1. methylated amorphous SiO2 with 2.8 Si-CH3/nm² and 1.4 OH/nm² (model of SiOCH), (2,4-dimethylpentadienyl)(ethylcyclopentadienyl)ruthenium adsorbed on a full inhibitor layer of (dimethylamino)trimethylsilane (bound by SiMe3(NMe2) + H* → SiC3H9* + C2H7N; 0.7 per nm²), lateral cell area: 1.45 nm²: optB88-vdW//r2SCAN+rVV10 (remark: not checked against measurements; one patch of a glass that a learned potential made; the slab may have a lower form) molecular adsorption energy (negative if bound) -0.92 eV
2. clean (110) surface of tungsten, bis(tert-butylimido)bis(dimethylamido)molybdenum adsorbed on a full inhibitor layer of acetylacetone (enol) (bound by Hacac → C5H7O2* + ½ H2; 2.7 per nm²), less one molecule per cell,, lateral cell area: 1.48 nm²: optB88-vdW//r2SCAN+rVV10 (remark: not checked against measurements; the inhibitors move aside, over an unknown barrier) molecular adsorption energy (negative if bound) -0.34 eV
3. amorphous Si3N4 with 4.3 NH2 and 4.3 NH per nm², HfI4 adsorbed on a full inhibitor layer of acetylacetone (enol) (bound by Hacac + NH2* → C5H7O2* + NH3; 3.4 per nm²), less one molecule per cell,, 1.16 nm² cell: optB88-vdW//r2SCAN+rVV10 (remark: not checked against measurements; one patch of a glass that a learned potential made; the slab has a lower form) molecular adsorption energy (negative if bound) -1.67 eV
4. clean (0001) surface of ruthenium, (cyclopentadienyl)tris(dimethylamido)hafnium adsorbed on a full inhibitor layer of bis(dimethylamino)dimethylsilane (bound by SiMe2(NMe2)2 → SiC6H17N2* + ½ H2; 1.9 per nm²), less one molecule per cell,, lateral cell area: 1.57 nm²: r2SCAN+rVV10 (remark: not checked against measurements) molecular adsorption energy (negative if bound) -1.79 eV